Task: estimate the DFT-r2SCAN result for copper interstitial close to the amorphous HfO₂/amorphous In₃GaZn₂O₈ interface (0.5 Å into the amorphous In3GaZn2O8 from interface 2, bonded to 4 O + 1 Zn at charge +3, bonded to 2 O + 1 Zn at charge +1, Fermi level at the VBM of amorphous In3GaZn2O8, against fcc Cu) (remark: one site in one model; includes a wider rearrangement of the stack; not checked against measurements).
Answer: E_f (q = +2) -1.82 eV and E_f (q = +1) -0.43 eV

Task: estimate the optB88-vdW//rev-vdW-DF2 result for adsorbed NHN on Rh(100) (remark: the same calculation in rev-vdW-DF2 missed its lab check).
Answer: ΔE_form (ref. NH₃(g) and H₂(g)) 0.74 eV

Q: What does RPBE//rev-vdW-DF2 give for CH₃O adsorbed on Ir(111) with a precoverage of 2.9 PF₃ nm⁻² (surface cell area 1.03 nm²) (remark: the same calculation in rev-vdW-DF2 missed its lab check on clean surfaces)?
A: The E_f [CH₄(g)/H₂O(g)/H₂(g) reference] is 2.03 eV and the change in adsorption energy relative to the clean surface (positive = weaker binding) is 0.05 eV.

Q: What does rev-vdW-DF2 give for cyclic C(CH)CCCHCH adsorbed on Al-terminated Ni₂Al₃(10-11) (remark: this method missed its lab check)?
A: The ΔE_form (ref. CH₄(g) and H₂(g)) is 6.65 eV.

Q: What does DFT-HSE06 give for an O vacancy holding one H in amorphous In-W-Zn oxide (In:W:Zn = 3:1:2) (mean over sites, Fermi level at the conduction band minimum, against ½O2 and ½H2) (remark: a learned potential made the glass; not checked against measurements; single trapped electrons weren't searched, and may be lower in hybrids; at some sites another trap is over 1 eV lower)?
A: The E_f (q = -1) is 3.63 eV.

Task: estimate the RPBE//rev-vdW-DF2 result for Cu(CF3C(O)CC(CF3)O)(hfac) adsorbed on Al/Cu-terminated η2-CuAl(001) (axes b < c < a) (hfac: hexafluoroacetylacetonate) (remark: the same calculation in rev-vdW-DF2 missed its lab check; some starts fell apart, so it may be short-lived).
Answer: ΔE_f (vs. Cu(s), H₂O(g), CH₄(g), HF(g), H₂(g)) 21.15 eV

Task: estimate the RPBE//rev-vdW-DF2 result for Cu(P(CH3)3)Cp adsorbed on Al-terminated θ-CuAl2(001) precovered with 3.3 (Cp) per nm² (surface cell area 1.83 nm²) (remark: the same calculation in rev-vdW-DF2 missed its lab check on clean surfaces; the search may have missed a lower arrangement of the layer).
Answer: formation energy (against Cu(P(CH3)3)Cp(g)) 0.49 eV

Task: estimate the DFT-HSE06 result for a-La₂O₃/a-SiO₂ interface with a nearby oxygen vacancy (depth 2.9 Å in a-La₂O₃ from interface 2, site with 4 La bonds, Fermi level at the a-La₂O₃ valence-band maximum, referenced to O₂ molecules) (remark: one site in one model; includes a wider rearrangement of the stack; not converged with the cell's size; a lower structure may be missing; not checked against measurements).
Answer: E_f (q = +2) -1.97 eV

Q: What does DFT-HSE06 give for a near-interface V_Al in a pseudomorphic Al₀.₅Ga₀.₅N/GaN(0001) heterostructure (6.0 Å into the Al0.5Ga0.5N from interface 2, the N face, (000-1), of GaN against Al0.5Ga0.5N, at a site bonded to 4 N, Fermi level at the VBM of GaN, against fcc Al) (remark: one site in one model; the defect moves or rebonds away from this site; a hybrid's energy for a metal is a doubtful reference; not checked against measurements)?
A: The E_f (q = +2) is 8.54 eV.

Q: What does rev-vdW-DF2 give for H adatom on Si-terminated IrSi(011) (b < a < c setting) with 5.1 OH nm⁻² preadsorbed (surface cell area 1.57 nm²) (remark: this method missed its lab check on clean surfaces)?
A: The H₂(g)-referenced formation energy is -0.58 eV and the change in adsorption energy relative to the clean surface (positive = weaker binding) is -0.22 eV.

Task: estimate the DD-PBE0 result for fluorine incorporated in place of oxygen in the amorphous InGaZnO₄ network (O site, d(O–Ga) = 1.89, 1.89 Å and d(O–In) = 2.20 Å in the pristine structure, E_F = E_CBM, chemical potentials from ½F₂ and ½O₂) (remark: a learned potential made the glass; not checked against measurements; one site in one model; includes a lasting rearrangement of the glass).
Answer: E_f (q = +1) -0.61 eV

Q: What does rev-vdW-DF2 give for Ni(CH2CHCH2)Cp adsorbed on Al/Ni-terminated NiAl(110) precovered with 4.3 C2H5 per nm² (0.94 nm² cell) (remark: this method missed its lab check on clean surfaces)?
A: The formation energy from gas-phase (allyl)(cyclopentadienyl)nickel is -0.38 eV and the change in adsorption energy relative to the clean surface (positive = weaker binding) is 0.22 eV.

Task: estimate the RPBE//rev-vdW-DF2 result for atomic Si adsorbed on Ru(0001) precovered with 12.6 Si per nm² (1.59 nm² cell) (remark: the same calculation in rev-vdW-DF2 missed its lab check on clean surfaces; the layer has a lower arrangement that the search missed; the search may have missed a lower arrangement of the layer).
Answer: ΔE_form (ref. SiH₄(g) and H₂(g)) -0.58 eV

Task: estimate the DFT-HSE06 result for N on O's site near the interface of Al2O3 on Al0.25Ga0.75N(0001) (0.7 Å into the amorphous Al2O3 from interface 1, the Ga face, (0001), of Al0.25Ga0.75N against Al2O3, at a site bonded to 2 Al + 1 Ga, Fermi level at the VBM of Al0.25Ga0.75N, against N2 molecules and O2 molecules) (remark: one site in one model; a lower electronic state wasn't relaxed; not checked against measurements).
Answer: E_f (q = +3) 2.88 eV

Task: estimate the optB88-vdW//rev-vdW-DF2 result for SiHCl2 adsorbed on Ni/Si-terminated NiSi(111) precovered with 1.9 Me-amd per nm² (1.54 nm² cell, Me-amd: N,N'-dimethylacetamidinate) (remark: the same calculation in rev-vdW-DF2 missed its lab check on clean surfaces; the layer rearranges into a higher form than its reference, and a lower one may exist; the search may have missed a lower arrangement of the layer).
Answer: E_f [HCl(g)/SiH₄(g)/H₂(g) reference] -2.90 eV

Q: What does rev-vdW-DF2 give for Al(CH₃)₂ adsorbed on Al-terminated γ-TiAl(110) precovered with 17.5 F per nm² (surface cell area 1.37 nm²) (remark: this method missed its lab check on clean surfaces; the surface itself rearranges; the layer has a lower arrangement that the search missed; the search may have missed a lower arrangement of the layer; may include a further rebuilding of the surface)?
A: The reaction energy of formation from solid aluminum, gaseous CH₄ and gaseous H₂ is -0.01 eV.

Task: estimate the DFT-HSE06 result for Zn on Si's site near the interface of amorphous SiO2 on amorphous InGaZnO4 (5.7 Å into the amorphous SiO2 from interface 2, at a site bonded to 4 O, Fermi level at the VBM of amorphous InGaZnO4, against hcp Zn and Si) (remark: one site in one model; includes a wider rearrangement of the stack; a hybrid's energy for a metal is a doubtful reference; not checked against measurements).
Answer: E_f (q = -2) 12.92 eV

Q: What does DFT-HSE06 give for oxygen vacancy (V_O) in the vicinity of the SiO₂/GaN(1-100) interface (depth 4.5 Å in a-SiO₂ from interface 1, 2-fold Si-coordinated site, E_F = E_V(GaN), O₂ molecule as reference) (remark: one site in one model; not converged with the cell's size; not checked against measurements)?
A: The E_f (q = +2) is 3.52 eV.

Q: What does DFT-r2SCAN give for a single Si vacancy in the near-interface region of Si₂N₂O on (001)-oriented Si (4-fold Si-coordinated site in Si, 9.0 Å away from interface 2, E_F = E_V(Si), μ from elemental Si) (remark: one site in one model; not checked against measurements)?
A: The E_f (q = +2) is 4.13 eV.

Task: estimate the HISS result for a V_As defect in the vicinity of the interface between Al₂O₃ and the Ga-terminated (001) surface of GaAs (7.6 Å into the GaAs from interface 1, the upper cation-terminated (001) face of GaAs against Al2O3, at a site bonded to 4 Ga, Fermi level at the VBM of GaAs, against grey As) (remark: one site in one model; the defect moves or rebonds away from this site; not converged with the cell's size; not checked against measurements).
Answer: E_f (q = -2) 6.59 eV and E_f (q = -3) 7.26 eV

Task: estimate the DFT-r2SCAN result for interstitial H near the interface of SiO2 on 4H-SiC(11-20) (2.2 Å into the amorphous SiO2 from interface 1, bonded to 1 O at charge +1, bonded to 1 O at charge -1, Fermi level at the VBM of 4H-SiC, against H2 molecules) (remark: one site in one model; includes a wider rearrangement of the stack; the defect moves or rebonds away from this site; its depth differs with its charge; not checked against measurements).
Answer: E_f (q = +1) -3.77 eV

Q: What does DFT-r2SCAN give for interstitial hydrogen near the interface between GeO₂ and Ge(110) (interface 1, 7.7 Å into the Ge, coordinated by 2 Ge in charge state +1 and 1 Ge in charge state -1, Fermi level at the valence-band maximum of Ge, relative to the H₂ molecule) (remark: one site in one model; not checked against measurements)?
A: The E_f (q = +1) is 1.37 eV and the E_f (q = 0) is 1.80 eV.

Task: estimate the DFT-r2SCAN result for substitutional Cl on the O site in amorphous Ga-Zn-O (Ga:Zn = 1:1) (O site, d(O–Ga) = 1.85, 1.89 Å and d(O–Zn) = 1.97 Å in the pristine structure, E_F = E_CBM, chemical potentials from ½Cl₂ and ½O₂) (remark: a learned potential made the glass; not checked against measurements; one site in one model).
Answer: E_f (q = +1) 1.95 eV

Q: What does optB88-vdW//rev-vdW-DF2 give for SiF₃* on Si-terminated ZrSi₂(021) (c < a < b) (remark: the same calculation in rev-vdW-DF2 missed its lab check)?
A: The E_f [HF(g)/SiH₄(g)/H₂(g) reference] is -4.89 eV.

Q: What does DFT-HSE06 give for near-interface N_O in an a-Al₂O₃/a-In₃GaZn₂O₈ stack (6.9 Å into the amorphous In3GaZn2O8 from interface 1, at a site bonded to 1 Ga + 1 In + 2 Zn, Fermi level at the VBM of amorphous In3GaZn2O8, against N2 molecules and O2 molecules) (remark: one site in one model; not checked against measurements)?
A: The E_f (q = 0) is 4.72 eV and the E_f (q = -1) is 5.74 eV.

Task: estimate the HISS result for interstitial O near the interface of amorphous HfO2 on amorphous InGa3Zn2O8 (1.0 Å into the amorphous InGa3Zn2O8 from interface 2, bonded to 1 Hf + 1 In + 2 O at charge +2, bonded to 2 Hf + 1 In at charge -2, Fermi level at the VBM of amorphous InGa3Zn2O8, against O2 molecules) (remark: one site in one model; not converged with the cell's size; not checked against measurements).
Answer: E_f (q = +2) -1.67 eV

Q: What does DFT-HSE06 give for interstitial nitrogen near the interface of SiO₂ on Si₃N₄ (1.7 Å into the amorphous SiO2 from interface 1, bonded to 3 Si at charge +1, bonded to 2 Si at charge -3, Fermi level at the VBM of amorphous Si3N4, against N2 molecules) (remark: one site in one model; includes a wider rearrangement of the stack; its depth differs with its charge; not checked against measurements)?
A: The E_f (q = -1) is 5.07 eV.

Task: estimate the optB88-vdW//rev-vdW-DF2 result for adsorbed RuHCl(CO)₃ on Al/Ru-terminated RuAl(110) (remark: the same calculation in rev-vdW-DF2 missed its lab check).
Answer: ΔE_f (vs. Ru(s), CH₄(g), H₂O(g), HCl(g), H₂(g)) 1.63 eV

Q: What does HISS give for gallium interstitial close to the amorphous Al₂O₃/amorphous InGa₃Zn₂O₈ interface (6.7 Å into the amorphous InGa3Zn2O8 from interface 1, bonded to 5 O at charge +3, Fermi level at the VBM of amorphous InGa3Zn2O8, against α-Ga) (remark: one site in one model; includes a wider rearrangement of the stack; the defect moves or rebonds away from this site; not converged with the cell's size; a hybrid's energy for a metal is a doubtful reference; not checked against measurements)?
A: The E_f (q = +3) is -10.17 eV.

Task: estimate the DFT-HSE06 result for an H at an O vacancy site in amorphous In Si oxide with In and Si in the atomic ratio 14:1 (mean over 3 sites with 3 In around the site, Fermi level at the conduction band minimum, against ½O2 and ½H2) (remark: a learned potential made the glass; not checked against measurements; some of its traps are shallow in r2SCAN, and may ionise in a larger cell; at some sites another trap is over 1 eV lower).
Answer: E_f (q = -1) 4.24 eV

Task: estimate the rev-vdW-DF2 result for CH3CH2C adsorbed on Si/Ti-terminated Ti5Si3(0001) (remark: this method missed its lab check; the program warned about an electronic state).
Answer: ΔE_form (ref. CH₄(g) and H₂(g)) 1.17 eV

Task: estimate the RPBE//rev-vdW-DF2 result for CHCHCHC adsorbed on CsCl-type RuSi(110), Ru/Si termination, Si precoverage 14.4 nm⁻² (surface cell area 0.97 nm²) (remark: the same calculation in rev-vdW-DF2 missed its lab check on clean surfaces; the surface itself rearranges).
Answer: ΔE_form (ref. CH₄(g) and H₂(g)) 5.67 eV and change in adsorption energy relative to the clean surface (positive = weaker binding) -0.95 eV